Q: What does DFT-PBE give for a (10-11) slab of rhombohedral Ni4 Pd1 (R-3m) (6.7 Å thin film)?
A: The mean nearest-neighbour (NN) spacing is 2.433 angstrom, the separation of the film's two opposite outermost atomic planes is 5.745 angstrom and the min. internuclear distance is 2.394 angstrom.

Q: What does DFT-PBE give for a (110) slab of tetragonal Co1 Fe2 Pd1 (P4/mmm) (5.8 Å thin film)?
A: The mean nearest-neighbour (NN) spacing is 2.464 angstrom, the separation of the film's two opposite outermost atomic planes is 3.950 angstrom and the min. internuclear distance is 2.372 angstrom.

Task: estimate the DFT-PBEsol result for a (111) slab of cubic Bi1 Mg3 (Pm-3m) (15.8 Å thin film).
Answer: mean nearest-neighbour (NN) spacing 3.185 angstrom, separation of the film's two opposite outermost atomic planes 13.20 angstrom and min. internuclear distance 3.154 angstrom

Q: What does DFT-PBE give for the (001) surface of scheelite-type YVO4 (I41/a) (11.3 Å film)?
A: The mean nearest-neighbour (NN) spacing is 1.826 angstrom, the separation of the film's two opposite outermost atomic planes is 10.29 angstrom and the min. internuclear distance is 1.705 angstrom.

Task: estimate the DFT-PBEsol result for a (11-20) slab of trigonal Al3 As1 N2 (P3m1) (8.2 Å thin film).
Answer: mean nearest-neighbour (NN) spacing 1.966 angstrom, separation of the film's two opposite outermost atomic planes 8.366 angstrom and min. internuclear distance 1.810 angstrom

Q: What does DFT-PBE give for a (11-20) slab of trigonal Cd1 Hg1 Se2 (P3m1) (8.8 Å thin film)?
A: The mean nearest-neighbour (NN) spacing is 2.637 angstrom, the separation of the film's two opposite outermost atomic planes is 7.022 angstrom and the min. internuclear distance is 2.608 angstrom.

Q: What does DFT-PBE give for a (110) slab of B2 ScAg (Pm-3m) (7.3 Å thin film)?
A: The mean nearest-neighbour (NN) spacing is 2.904 angstrom, the separation of the film's two opposite outermost atomic planes is 4.794 angstrom and the min. internuclear distance is 2.858 angstrom.

Q: What does DFT-r2SCAN give for the (100) surface of CdZnTe2 (Pmn21) (4.5 Å film)?
A: The mean nearest-neighbour (NN) spacing is 2.622 angstrom, the separation of the film's two opposite outermost atomic planes is 2.848 angstrom and the min. internuclear distance is 2.569 angstrom.